DFT results

Compound	Space group	Functional	Electronic density of states at the Fermi level N(E_F) [per eV per atom]
Co2GaAl	P4/mmm	r2SCAN	0.29